Relaxed structures from a DFT study of Cu at the Σ5 (001) twist grain boundary in fcc Al

They can include metastable forms and reference structures, such as a clean host or a free molecule. Learned potentials proposed many of the starting structures, and made any amorphous part.

A periodic cell (Al149Cu), relaxed in r2SCAN with the first 20 atoms held:
150
Lattice="6.3161 6.3161 0 -6.3161 6.3161 0 0.5753 -1.768 30.5268" pbc="T T T"
Al 0.303 0.97 0.214
Al -0.985 3.442 0.216
Al -2.173 6.007 0.222
Al 4.143 6.007 0.222
Al 0.303 7.286 0.214
Al -3.449 8.474 0.224
Al 2.867 8.474 0.224
Al -0.985 9.758 0.216
Al 2.767 1.042 28.314
Al 0.304 2.322 28.31
Al -2.262 3.508 28.323
Al 4.054 3.507 28.323
Al -4.736 4.795 28.318
Al 1.58 4.795 28.318
Al 2.767 7.358 28.314
Al 0.304 8.638 28.31
Al -0.988 6.083 28.615
Al 5.328 6.083 28.615
Al 2.159 2.946 30.447
Al 2.159 9.262 30.447
Al 0.969 2.845 2.135
Al -2.851 4.088 2.138
Al 3.465 4.088 2.137
Al -0.27 5.342 2.129
Al -4.094 6.583 2.137
Al 2.222 6.583 2.136
Al 0.969 9.161 2.135
Al -0.27 11.657 2.129
Al -1.558 1.557 2.214
Al -1.558 7.873 2.214
Al 0.36 0.921 4.148
Al 4.147 5.963 4.149
Al 0.361 7.237 4.149
Al -0.917 3.453 4.15
Al -4.703 4.705 4.151
Al 1.614 4.705 4.151
Al -2.169 5.963 4.151
Al -3.448 8.489 4.15
Al 2.868 8.49 4.15
Al -0.915 9.768 4.15
Al -1.528 1.541 6.153
Al 0.997 2.803 6.157
Al -2.792 4.062 6.157
Al 3.525 4.062 6.157
Al -0.262 5.331 6.159
Al -4.048 6.59 6.159
Al 2.266 6.59 6.156
Al -1.526 7.856 6.153
Al 0.996 9.119 6.159
Al -0.263 11.649 6.157
Al 0.384 0.896 8.147
Al -0.875 3.425 8.149
Al -2.143 5.955 8.15
Al 4.17 5.952 8.147
Al 0.385 7.21 8.148
Al -3.4 8.481 8.149
Al 2.911 8.478 8.149
Al -0.875 9.742 8.149
Al -4.668 4.687 8.153
Al 1.65 4.685 8.153
Al -2.747 4.05 10.149
Al -1.496 1.516 10.156
Al 1.038 2.779 10.155
Al 3.572 4.053 10.164
Al -0.228 5.304 10.159
Al 6.073 5.309 10.154
Al -4.025 6.589 10.156
Al 2.293 6.571 10.158
Al -1.489 7.845 10.157
Al 1.032 9.089 10.155
Al -4.651 4.661 12.076
Al 1.695 4.654 12.124
Al -2.101 5.965 12.136
Al 0.386 0.902 12.166
Al 2.974 2.168 12.181
Al -0.847 3.391 12.166
Al 4.211 5.935 12.186
Al 0.403 7.198 12.167
Al 2.967 8.447 12.154
Al -0.853 9.707 12.2
Al -2.783 4.097 14.036
Al -4.014 6.552 14.043
Al 1.115 2.783 14.116
Al -0.206 5.249 14.098
Al 6.152 5.299 14.064
Al 2.298 6.499 14.061
Al 1.123 9.075 14.122
Al -1.512 1.566 14.347
Al 3.636 4.041 14.302
Al -1.456 7.814 14.278
Al 1.612 4.77 16.227
Al -4.752 4.859 16.202
Al 5.154 5.983 16.406
Al 2.713 7.472 16.44
Al -3.471 7.627 16.368
Al 0.177 2.255 16.499
Al -2.244 3.557 16.509
Al -1.048 6.12 16.451
Al 0.053 8.715 16.474
Cu 4.003 3.614 16.771
Al 0.869 0.391 18.328
Al -2.954 5.521 18.347
Al -1.677 1.651 18.437
Al 2.112 2.981 18.417
Al -0.361 4.234 18.384
Al 3.34 5.491 18.399
Al 0.849 6.749 18.35
Al 2.088 9.311 18.377
Al -0.409 10.557 18.414
Al -1.691 8.029 18.46
Al 0.23 2.305 20.384
Al -2.289 3.593 20.364
Al 4.022 3.595 20.428
Al -4.811 4.854 20.386
Al 1.499 4.855 20.399
Al -1.032 6.1 20.384
Al 5.284 6.098 20.394
Al -3.574 7.381 20.387
Al 2.739 7.39 20.389
Al 0.229 8.635 20.392
Al 0.869 0.421 22.393
Al -1.658 1.684 22.379
Al 2.134 2.946 22.402
Al -0.386 4.205 22.379
Al -2.915 5.465 22.383
Al 3.401 5.478 22.398
Al 0.868 6.74 22.39
Al -1.661 7.991 22.391
Al 2.143 9.261 22.389
Al -0.377 10.52 22.398
Al 2.773 1.028 24.394
Al 0.242 2.308 24.396
Al -2.26 3.562 24.392
Al 4.054 3.562 24.396
Al -4.79 4.839 24.395
Al 1.521 4.841 24.397
Al -1.009 6.092 24.393
Al 5.308 6.095 24.393
Al 2.775 7.349 24.396
Al 0.246 8.624 24.397
Al 2.162 2.926 26.328
Al 2.163 9.244 26.327
Al 0.871 0.391 26.408
Al -1.621 1.637 26.404
Al -0.369 4.216 26.409
Al 5.946 4.219 26.41
Al -2.862 5.454 26.41
Al 3.452 5.454 26.408
Al 0.872 6.708 26.406
Al -1.62 7.952 26.404

A periodic cell (Al149Cu), relaxed in r2SCAN with the first 20 atoms held:
150
Lattice="6.3161 6.3161 0 -6.3161 6.3161 0 0.5753 -1.768 30.5268" pbc="T T T"
Al 0.303 0.97 0.214
Al -0.985 3.442 0.216
Al -2.173 6.007 0.222
Al 4.143 6.007 0.222
Al 0.303 7.286 0.214
Al -3.449 8.474 0.224
Al 2.867 8.474 0.224
Al -0.985 9.758 0.216
Al 2.767 1.042 28.314
Al 0.304 2.322 28.31
Al -2.262 3.508 28.323
Al 4.054 3.507 28.323
Al -4.736 4.795 28.318
Al 1.58 4.795 28.318
Al 2.767 7.358 28.314
Al 0.304 8.638 28.31
Al -0.988 6.083 28.615
Al 5.328 6.083 28.615
Al 2.159 2.946 30.447
Al 2.159 9.262 30.447
Al 0.964 2.841 2.135
Al -2.856 4.084 2.135
Al 3.46 4.084 2.136
Al -0.275 5.338 2.128
Al -4.1 6.578 2.134
Al 2.216 6.578 2.135
Al 0.964 9.157 2.134
Al -0.274 11.654 2.129
Al -1.564 1.553 2.212
Al -1.564 7.868 2.213
Al 0.35 0.912 4.149
Al -0.928 3.446 4.149
Al -2.181 5.954 4.149
Al 4.137 5.954 4.15
Al 0.35 7.228 4.15
Al 2.858 8.482 4.15
Al -4.713 4.696 4.151
Al 1.602 4.697 4.151
Al -3.46 8.48 4.151
Al -0.926 9.758 4.151
Al -1.542 1.53 6.15
Al 0.979 2.788 6.156
Al -2.807 4.049 6.158
Al 3.509 4.047 6.154
Al -0.28 5.318 6.157
Al -4.065 6.574 6.156
Al 2.251 6.577 6.156
Al -1.541 7.84 6.151
Al 0.984 9.104 6.156
Al -0.276 11.635 6.155
Al 0.364 0.879 8.148
Al 1.622 4.666 8.147
Al 4.151 5.941 8.14
Al 0.366 7.193 8.147
Al -3.422 8.455 8.142
Al -0.889 9.723 8.14
Al -0.899 3.408 8.154
Al -4.685 4.668 8.158
Al -2.164 5.932 8.156
Al 2.894 8.465 8.154
Al 3.545 4.028 10.117
Al -1.511 7.821 10.149
Al -1.509 1.51 10.16
Al 1.015 2.749 10.158
Al -2.774 4.033 10.181
Al -0.267 5.289 10.162
Al 6.048 5.29 10.151
Al 2.268 6.548 10.153
Al -4.061 6.55 10.161
Al 1.022 9.061 10.158
Al 2.935 2.119 12.134
Al -4.713 4.644 12.11
Al 1.664 4.633 12.09
Al 4.194 5.91 12.136
Al 0.344 0.874 12.222
Al -0.845 3.371 12.199
Al -2.131 5.96 12.166
Al 0.383 7.168 12.199
Al 2.95 8.41 12.169
Al -0.875 9.663 12.15
Cu 3.563 4.011 13.786
Al -2.811 4.075 14.04
Al -0.243 5.269 14.109
Al 2.354 6.384 14.076
Al -4.106 6.502 14.055
Al 1.109 9.033 14.103
Al 1.256 2.85 14.172
Al 5.939 5.152 14.154
Al -1.584 7.94 14.329
Al -1.49 1.575 14.35
Al -4.767 4.827 16.207
Al 4.035 3.669 16.251
Al 1.488 4.881 16.267
Al -3.544 7.461 16.43
Al 2.75 7.47 16.42
Al 0.221 2.332 16.51
Al -2.227 3.574 16.511
Al -1.07 6.146 16.464
Al 5.292 6.182 16.493
Al 0.171 8.646 16.493
Al 3.38 5.501 18.345
Al 0.894 0.421 18.383
Al 2.157 3.009 18.365
Al -0.36 4.252 18.41
Al -2.937 5.507 18.379
Al 0.876 6.753 18.38
Al -1.674 8.049 18.425
Al 2.122 9.316 18.39
Al -0.389 10.563 18.363
Al -1.667 1.703 18.469
Al 0.265 2.33 20.386
Al -2.275 3.609 20.394
Al 4.043 3.613 20.38
Al -4.808 4.856 20.389
Al 1.52 4.864 20.389
Al -1.021 6.128 20.386
Al 5.299 6.114 20.391
Al -3.548 7.394 20.389
Al 2.762 7.388 20.39
Al 0.249 8.649 20.384
Al 0.883 0.431 22.393
Al -1.643 1.691 22.385
Al 2.155 2.957 22.396
Al -0.369 4.216 22.387
Al -2.902 5.48 22.39
Al 3.415 5.482 22.39
Al 0.881 6.748 22.391
Al -1.645 8.009 22.387
Al 2.152 9.269 22.395
Al -0.371 10.529 22.39
Al 2.784 1.037 24.393
Al 0.253 2.316 24.393
Al -2.251 3.568 24.393
Al 4.064 3.569 24.393
Al -4.784 4.845 24.393
Al 1.531 4.846 24.393
Al -1.001 6.1 24.389
Al 5.316 6.101 24.391
Al 2.784 7.352 24.393
Al 0.253 8.631 24.395
Al 2.167 2.931 26.325
Al 2.168 9.246 26.325
Al 0.877 0.395 26.405
Al -1.617 1.641 26.402
Al -0.365 4.219 26.406
Al 5.951 4.22 26.408
Al -2.859 5.457 26.408
Al 3.457 5.458 26.408
Al 0.875 6.711 26.404
Al -1.617 7.956 26.402

A periodic cell (Al149Cu), relaxed in r2SCAN with the first 20 atoms held:
150
Lattice="6.3161 6.3161 0 -6.3161 6.3161 0 0.5753 -1.768 30.5268" pbc="T T T"
Al 0.303 0.97 0.214
Al -0.985 3.442 0.216
Al -2.173 6.007 0.222
Al 4.143 6.007 0.222
Al 0.303 7.286 0.214
Al -3.449 8.474 0.224
Al 2.867 8.474 0.224
Al -0.985 9.758 0.216
Al 2.767 1.042 28.314
Al 0.304 2.322 28.31
Al -2.262 3.508 28.323
Al 4.054 3.507 28.323
Al -4.736 4.795 28.318
Al 1.58 4.795 28.318
Al 2.767 7.358 28.314
Al 0.304 8.638 28.31
Al -0.988 6.083 28.615
Al 5.328 6.083 28.615
Al 2.159 2.946 30.447
Al 2.159 9.262 30.447
Al 0.941 2.841 2.136
Al -2.879 4.086 2.135
Al 3.437 4.086 2.136
Al -0.299 5.339 2.132
Al -4.122 6.579 2.135
Al 2.194 6.579 2.135
Al 0.941 9.158 2.135
Al -0.3 11.655 2.132
Al -1.589 1.554 2.214
Al -1.589 7.871 2.214
Al 0.304 0.916 4.149
Al -0.974 3.447 4.15
Al -4.761 4.7 4.15
Al -2.228 5.958 4.148
Al 4.088 5.957 4.149
Al 0.304 7.231 4.149
Al -3.505 8.483 4.149
Al 2.812 8.483 4.148
Al 1.556 4.7 4.152
Al -0.975 9.763 4.151
Al -1.612 1.532 6.153
Al 0.911 2.795 6.158
Al -2.877 4.054 6.155
Al 3.439 4.054 6.158
Al -0.348 5.324 6.157
Al -4.136 6.582 6.159
Al 2.182 6.581 6.158
Al -1.612 7.847 6.153
Al 0.912 9.11 6.158
Al -0.349 11.64 6.157
Al 0.272 0.884 8.148
Al -0.989 3.415 8.148
Al -2.258 5.941 8.147
Al 4.059 5.942 8.147
Al 0.274 7.201 8.148
Al 2.802 8.47 8.148
Al -0.986 9.727 8.149
Al -4.782 4.673 8.151
Al 1.537 4.676 8.152
Al -3.513 8.469 8.15
Al -1.636 1.512 10.156
Al 0.897 2.76 10.15
Al -2.896 4.038 10.159
Al 3.435 4.041 10.157
Al -0.38 5.298 10.153
Al 5.94 5.291 10.155
Al -4.165 6.556 10.157
Al 2.155 6.568 10.153
Al -1.624 7.822 10.157
Al 0.9 9.072 10.164
Al 2.808 2.121 12.138
Al -4.821 4.637 12.119
Al 1.504 4.665 12.075
Al 0.231 0.866 12.168
Al -1.023 3.369 12.158
Al -2.27 5.936 12.166
Al 4.062 5.949 12.161
Al 0.234 7.189 12.2
Al 2.782 8.44 12.184
Al -0.989 9.679 12.184
Al 0.938 2.796 14.044
Al 3.383 4.042 14.042
Al -2.981 4.042 14.058
Al -0.399 5.222 14.123
Al 5.935 5.228 14.116
Al -4.222 6.537 14.083
Al 2.141 6.502 14.056
Al -1.61 1.542 14.348
Al -1.663 7.813 14.297
Al 0.887 9.015 14.297
Al -4.764 4.74 16.221
Al 1.649 4.788 16.196
Al 4.373 3.514 16.393
Al -3.427 7.413 16.443
Al 2.762 7.518 16.399
Al 0.321 2.287 16.51
Al -2.081 3.634 16.459
Al 5.342 6.168 16.493
Al -0.833 6.281 16.48
Cu 0.375 8.661 16.754
Al 3.472 5.489 18.328
Al 0.995 0.402 18.379
Al -1.584 1.713 18.439
Al 2.279 2.992 18.352
Al -0.238 4.267 18.38
Al -2.808 5.508 18.352
Al 1.006 6.766 18.406
Al 2.248 9.325 18.4
Al -0.254 10.556 18.412
Al -1.523 8.044 18.459
Al 0.351 2.328 20.365
Al -2.171 3.615 20.388
Al 4.137 3.611 20.387
Al -4.704 4.855 20.395
Al 1.612 4.851 20.387
Al -0.926 6.127 20.391
Al 5.379 6.123 20.382
Al -3.459 7.39 20.383
Al 2.854 7.389 20.394
Al 0.351 8.65 20.427
Al 0.952 0.434 22.382
Al -1.571 1.69 22.379
Al 2.222 2.954 22.387
Al -0.299 4.211 22.384
Al -2.831 5.481 22.392
Al 3.484 5.479 22.387
Al 0.952 6.74 22.397
Al -1.577 8.011 22.391
Al 2.23 9.269 22.405
Al -0.3 10.538 22.394
Al 2.829 1.037 24.393
Al 0.301 2.314 24.392
Al -2.202 3.567 24.396
Al 4.108 3.569 24.397
Al -4.735 4.847 24.395
Al 1.58 4.842 24.397
Al -0.954 6.099 24.393
Al 5.363 6.101 24.393
Al 2.834 7.351 24.396
Al 0.299 8.632 24.396
Al 2.192 2.929 26.327
Al 2.191 9.248 26.327
Al 0.9 0.395 26.403
Al -1.595 1.639 26.404
Al -0.342 4.218 26.408
Al 5.972 4.219 26.407
Al -2.834 5.458 26.413
Al 3.481 5.457 26.411
Al 0.901 6.711 26.403
Al -1.595 7.953 26.406

A periodic cell (Al149Cu), relaxed in r2SCAN with the first 20 atoms held:
150
Lattice="6.3161 6.3161 0 -6.3161 6.3161 0 0.5753 -1.768 30.5268" pbc="T T T"
Al 0.303 0.97 0.214
Al -0.985 3.442 0.216
Al -2.173 6.007 0.222
Al 4.143 6.007 0.222
Al 0.303 7.286 0.214
Al -3.449 8.474 0.224
Al 2.867 8.474 0.224
Al -0.985 9.758 0.216
Al 2.767 1.042 28.314
Al 0.304 2.322 28.31
Al -2.262 3.508 28.323
Al 4.054 3.507 28.323
Al -4.736 4.795 28.318
Al 1.58 4.795 28.318
Al 2.767 7.358 28.314
Al 0.304 8.638 28.31
Al -0.988 6.083 28.615
Al 5.328 6.083 28.615
Al 2.159 2.946 30.447
Al 2.159 9.262 30.447
Al 0.936 2.845 2.135
Al -2.884 4.09 2.132
Al 3.432 4.089 2.133
Al -0.305 5.343 2.132
Al -4.127 6.582 2.134
Al 2.19 6.582 2.133
Al 0.937 9.161 2.133
Al -0.305 11.659 2.131
Al -1.594 1.558 2.213
Al -1.594 7.874 2.213
Al -0.986 3.456 4.149
Al 4.077 5.964 4.149
Al 0.294 7.239 4.149
Al -3.515 8.489 4.149
Al 2.8 8.492 4.148
Al -0.984 9.769 4.148
Al 0.292 0.922 4.151
Al -4.771 4.707 4.151
Al 1.547 4.707 4.151
Al -2.238 5.964 4.15
Al -1.625 7.857 6.149
Al -1.63 1.541 6.15
Al 0.895 2.804 6.155
Al -2.894 4.064 6.154
Al 3.425 4.063 6.154
Al -0.365 5.335 6.156
Al -4.149 6.59 6.156
Al 2.165 6.594 6.156
Al 0.896 9.12 6.158
Al -0.364 11.646 6.155
Al 0.254 0.892 8.138
Al 2.788 2.166 8.141
Al -1.015 3.425 8.141
Al 1.513 4.693 8.145
Al -2.276 5.955 8.147
Al 4.039 5.953 8.146
Al -4.799 4.686 8.156
Al 0.253 7.218 8.154
Al 2.779 8.484 8.155
Al -1.005 9.741 8.152
Al -1.651 1.518 10.147
Al 0.871 2.776 10.116
Al -2.922 4.069 10.161
Al 3.393 4.055 10.153
Al -0.408 5.308 10.157
Al 5.905 5.299 10.155
Al -4.185 6.587 10.151
Al 2.133 6.585 10.16
Al -1.647 7.834 10.159
Al 0.875 9.094 10.179
Al 0.187 0.886 12.149
Al 2.75 2.132 12.137
Al -1.044 3.394 12.135
Al -4.834 4.719 12.106
Al 1.468 4.66 12.085
Al 4.01 5.941 12.194
Al -2.288 5.983 12.217
Al 0.206 7.171 12.198
Al 2.798 8.459 12.164
Al -1.067 9.692 12.172
Cu 0.84 2.761 13.79
Al 0.912 9.13 14.046
Al 3.209 3.975 14.075
Al -2.986 4.124 14.054
Al 5.87 5.219 14.107
Al 2.106 6.567 14.095
Al -4.317 6.698 14.139
Al -0.322 5.077 14.172
Al -1.56 1.603 14.325
Al -1.604 7.824 14.351
Al -4.696 4.8 16.203
Al 0.451 2.317 16.255
Al 1.667 4.861 16.262
Al -2.074 3.578 16.439
Al 4.245 3.602 16.437
Al -0.886 6.124 16.505
Al 5.425 6.177 16.49
Al -3.349 7.383 16.485
Al 2.922 7.433 16.453
Al 0.344 8.583 16.513
Al 2.269 2.974 18.349
Al 1.019 0.428 18.357
Al -1.497 1.712 18.424
Al -0.219 4.197 18.367
Al -2.808 5.463 18.379
Al 3.522 5.484 18.378
Al 1.02 6.716 18.405
Al 2.275 9.293 18.38
Al -0.226 10.55 18.392
Al -1.526 8.018 18.471
Al 0.376 2.312 20.38
Al -2.158 3.587 20.389
Al 4.151 3.591 20.39
Al -4.693 4.847 20.389
Al 1.629 4.836 20.388
Al -0.906 6.091 20.385
Al 5.411 6.107 20.384
Al -3.439 7.373 20.389
Al 2.89 7.379 20.384
Al 0.373 8.631 20.393
Al 0.968 0.417 22.391
Al -1.555 1.68 22.386
Al 2.241 2.939 22.395
Al -0.283 4.2 22.389
Al -2.815 5.466 22.39
Al 3.5 5.469 22.39
Al 0.97 6.732 22.389
Al -1.557 7.992 22.385
Al 2.241 9.257 22.395
Al -0.287 10.518 22.389
Al 2.844 1.027 24.392
Al 0.31 2.304 24.393
Al -2.194 3.559 24.394
Al 4.121 3.558 24.394
Al -4.725 4.835 24.393
Al 1.591 4.837 24.393
Al -0.941 6.09 24.389
Al 5.373 6.09 24.392
Al 2.842 7.344 24.392
Al 0.31 8.621 24.392
Al 2.198 2.926 26.326
Al 2.198 9.241 26.326
Al 0.906 0.391 26.402
Al -1.59 1.635 26.404
Al -0.337 4.215 26.405
Al 5.979 4.213 26.406
Al -2.829 5.453 26.41
Al 3.487 5.453 26.412
Al 0.906 6.708 26.401
Al -1.589 7.95 26.403

A periodic cell (Al149Cu), relaxed in r2SCAN with the first 20 atoms held:
150
Lattice="6.3161 6.3161 0 -6.3161 6.3161 0 0.5753 -1.768 30.5268" pbc="T T T"
Al 0.303 0.97 0.214
Al -0.985 3.442 0.216
Al -2.173 6.007 0.222
Al 4.143 6.007 0.222
Al 0.303 7.286 0.214
Al -3.449 8.474 0.224
Al 2.867 8.474 0.224
Al -0.985 9.758 0.216
Al 2.767 1.042 28.314
Al 0.304 2.322 28.31
Al -2.262 3.508 28.323
Al 4.054 3.507 28.323
Al -4.736 4.795 28.318
Al 1.58 4.795 28.318
Al 2.767 7.358 28.314
Al 0.304 8.638 28.31
Al -0.988 6.083 28.615
Al 5.328 6.083 28.615
Al 2.159 2.946 30.447
Al 2.159 9.262 30.447
Al 0.967 2.867 2.133
Al -2.854 4.108 2.136
Al 3.463 4.109 2.135
Al -0.274 5.362 2.129
Al -4.096 6.605 2.137
Al 2.22 6.604 2.135
Al 0.967 9.183 2.131
Al -0.273 11.679 2.13
Al -1.561 1.579 2.212
Al -1.56 7.895 2.212
Al 0.355 0.966 4.149
Al -0.922 3.495 4.149
Al 4.139 6.006 4.15
Al 0.355 7.28 4.147
Al 2.862 8.533 4.15
Al -0.921 9.811 4.148
Al -4.709 4.747 4.151
Al 1.609 4.748 4.151
Al -2.175 6.003 4.15
Al -3.452 8.533 4.15
Al -1.537 1.605 6.15
Al 0.987 2.869 6.154
Al -2.799 4.125 6.155
Al 3.517 4.131 6.154
Al -0.269 5.395 6.155
Al -4.057 6.654 6.155
Al 2.258 6.656 6.159
Al -1.533 7.921 6.15
Al 0.988 9.182 6.156
Al -0.272 11.713 6.155
Al 0.366 0.982 8.14
Al -0.887 3.51 8.148
Al -4.675 4.768 8.146
Al -2.149 6.039 8.141
Al -3.416 8.572 8.139
Al -0.885 9.828 8.147
Al 1.636 4.777 8.157
Al 4.159 6.04 8.15
Al 0.375 7.297 8.154
Al 2.903 8.563 8.154
Al -4.035 6.689 10.116
Al -1.512 7.951 10.149
Al -1.515 1.636 10.159
Al 1.022 2.879 10.151
Al -2.758 4.161 10.159
Al 3.563 4.168 10.156
Al -0.247 5.401 10.161
Al 6.073 5.416 10.152
Al 2.275 6.687 10.175
Al 1.021 9.197 10.16
Al 0.403 1.026 12.146
Al -4.641 4.818 12.085
Al 1.661 4.756 12.105
Al -2.126 6.085 12.14
Al 2.96 2.264 12.152
Al -0.875 3.494 12.213
Al 4.213 6.104 12.167
Al 0.354 7.329 12.169
Al 2.943 8.615 12.192
Al -0.86 9.846 12.189
Cu -4.015 6.703 13.817
Al 2.241 6.664 14.047
Al 1.154 2.785 14.144
Al 3.577 4.254 14.082
Al -2.847 4.375 14.136
Al -0.195 5.356 14.064
Al 6.218 5.497 14.067
Al 1.048 9.23 14.097
Al -1.602 7.901 14.331
Al -1.561 1.678 14.362
Al -4.819 4.732 16.227
Al 1.534 4.765 16.199
Al -3.622 7.283 16.259
Al -1.084 6.013 16.444
Al 5.226 5.992 16.439
Al 0.174 2.212 16.502
Al 4.042 3.413 16.492
Al -2.278 3.463 16.506
Al 2.792 7.326 16.498
Al 0.216 8.485 16.475
Al 0.87 0.308 18.35
Al 2.12 2.856 18.363
Al -0.37 4.137 18.386
Al -2.96 5.405 18.359
Al 3.364 5.37 18.385
Al 0.865 6.619 18.38
Al -1.681 7.888 18.431
Al 2.117 9.2 18.403
Al -0.38 10.438 18.38
Al -1.657 1.58 18.473
Al 0.251 2.231 20.389
Al -2.28 3.513 20.386
Al 4.034 3.499 20.384
Al -4.814 4.767 20.387
Al 1.509 4.755 20.389
Al -1.029 6.016 20.389
Al 5.293 6.013 20.39
Al -3.564 7.293 20.382
Al 2.754 7.29 20.394
Al 0.24 8.543 20.385
Al 0.876 0.357 22.392
Al -1.649 1.615 22.386
Al 2.15 2.879 22.395
Al -0.376 4.138 22.389
Al -2.91 5.405 22.39
Al 3.409 5.403 22.391
Al 0.876 6.671 22.391
Al -1.652 7.929 22.386
Al 2.148 9.195 22.394
Al -0.378 10.453 22.39
Al 2.78 0.987 24.393
Al 0.25 2.264 24.394
Al -2.256 3.517 24.392
Al 4.061 3.517 24.395
Al -4.79 4.795 24.392
Al 1.528 4.797 24.392
Al -1.005 6.049 24.39
Al 5.312 6.05 24.39
Al 2.782 7.303 24.392
Al 0.251 8.578 24.394
Al 2.165 2.905 26.325
Al 2.165 9.219 26.325
Al 0.873 0.37 26.406
Al -1.619 1.614 26.404
Al -0.366 4.194 26.405
Al 5.95 4.194 26.406
Al -2.861 5.432 26.406
Al 3.455 5.432 26.407
Al 0.874 6.687 26.405
Al -1.618 7.93 26.405

A periodic cell (Al149Cu), relaxed in r2SCAN with the first 20 atoms held:
150
Lattice="6.3161 6.3161 0 -6.3161 6.3161 0 0.5753 -1.768 30.5268" pbc="T T T"
Al 0.303 0.97 0.214
Al -0.985 3.442 0.216
Al -2.173 6.007 0.222
Al 4.143 6.007 0.222
Al 0.303 7.286 0.214
Al -3.449 8.474 0.224
Al 2.867 8.474 0.224
Al -0.985 9.758 0.216
Al 2.767 1.042 28.314
Al 0.304 2.322 28.31
Al -2.262 3.508 28.323
Al 4.054 3.507 28.323
Al -4.736 4.795 28.318
Al 1.58 4.795 28.318
Al 2.767 7.358 28.314
Al 0.304 8.638 28.31
Al -0.988 6.083 28.615
Al 5.328 6.083 28.615
Al 2.159 2.946 30.447
Al 2.159 9.262 30.447
Al 0.963 2.873 2.132
Al -2.859 4.115 2.136
Al 3.457 4.115 2.136
Al -0.279 5.369 2.132
Al -4.101 6.611 2.138
Al 2.216 6.611 2.139
Al 0.962 9.19 2.132
Al -0.279 11.685 2.131
Al -1.566 1.586 2.213
Al -1.565 7.902 2.213
Al 0.344 0.979 4.148
Al -0.933 3.509 4.148
Al 0.345 7.295 4.149
Al -3.464 8.547 4.149
Al 2.853 8.547 4.149
Al -0.932 9.824 4.147
Al -4.717 4.761 4.15
Al 1.598 4.762 4.151
Al -2.185 6.018 4.152
Al 4.13 6.019 4.151
Al -1.551 1.625 6.153
Al 0.971 2.888 6.157
Al -2.815 4.147 6.156
Al 3.5 4.147 6.156
Al -0.287 5.417 6.158
Al -4.074 6.675 6.158
Al 2.242 6.674 6.158
Al -1.551 7.942 6.153
Al 0.973 9.204 6.157
Al -0.286 11.733 6.156
Al 0.352 1.007 8.147
Al 2.88 2.277 8.149
Al -0.907 3.538 8.147
Al -2.177 6.068 8.147
Al 4.142 6.064 8.146
Al 0.351 7.325 8.149
Al 2.883 8.594 8.148
Al -0.904 9.853 8.147
Al -4.697 4.802 8.152
Al 1.615 4.8 8.152
Al 2.254 6.724 10.148
Al -1.527 1.659 10.155
Al 0.996 2.913 10.153
Al -2.79 4.195 10.154
Al 3.531 4.188 10.152
Al -0.286 5.445 10.157
Al 6.045 5.447 10.159
Al -4.064 6.725 10.161
Al -1.539 7.978 10.156
Al 1.002 9.242 10.157
Al 1.641 4.831 12.071
Al -4.666 4.854 12.115
Al 0.339 7.372 12.145
Al 0.368 1.054 12.188
Al 2.916 2.304 12.195
Al -0.914 3.546 12.162
Al -2.179 6.134 12.182
Al 4.173 6.127 12.156
Al 2.919 8.626 12.165
Al -0.895 9.871 12.166
Al -0.249 5.463 14.047
Al 2.213 6.702 14.044
Al 1.009 3.007 14.054
Al -2.803 4.275 14.102
Al 3.536 4.276 14.103
Al 6.119 5.454 14.059
Al 1.055 9.274 14.085
Al -4.062 6.807 14.286
Al -1.518 8.015 14.319
Al -1.557 1.66 14.355
Al -4.724 4.814 16.221
Al 1.503 4.775 16.189
Al 0.376 2.069 16.415
Al -1.207 6.057 16.407
Al 3.989 3.308 16.482
Al -2.191 3.41 16.491
Al 5.232 5.953 16.459
Al 2.816 7.299 16.498
Al 0.247 8.49 16.461
Cu -3.537 7.232 16.736
Al -0.332 4.099 18.333
Al 0.895 0.264 18.394
Al -1.596 1.56 18.441
Al 2.135 2.82 18.402
Al 3.375 5.328 18.374
Al -2.924 5.35 18.407
Al 0.861 6.596 18.354
Al 2.145 9.186 18.382
Al -0.37 10.402 18.359
Al -1.656 7.862 18.462
Al 0.273 2.208 20.392
Al -2.25 3.473 20.384
Al 4.053 3.472 20.391
Al -4.799 4.741 20.395
Al 1.518 4.743 20.385
Al -1.009 5.984 20.387
Al 5.299 5.983 20.386
Al -3.542 7.265 20.427
Al 2.777 7.269 20.368
Al 0.27 8.524 20.384
Al 0.885 0.339 22.4
Al -1.636 1.595 22.38
Al 2.163 2.866 22.4
Al -0.361 4.119 22.386
Al -2.894 5.378 22.395
Al 3.421 5.388 22.385
Al 0.894 6.651 22.383
Al -1.63 7.909 22.392
Al 2.164 9.172 22.386
Al -0.365 10.435 22.391
Al 2.79 0.973 24.396
Al 0.259 2.252 24.397
Al -2.244 3.501 24.396
Al 4.071 3.504 24.395
Al -4.78 4.781 24.394
Al 1.537 4.785 24.395
Al -0.992 6.035 24.393
Al 5.318 6.037 24.392
Al 2.79 7.291 24.392
Al 0.263 8.566 24.394
Al 2.17 2.898 26.326
Al 2.171 9.213 26.327
Al 0.878 0.363 26.407
Al -1.613 1.607 26.407
Al -0.36 4.188 26.405
Al 5.955 4.188 26.407
Al -2.854 5.427 26.408
Al 3.46 5.427 26.408
Al 0.878 6.681 26.407
Al -1.614 7.926 26.407
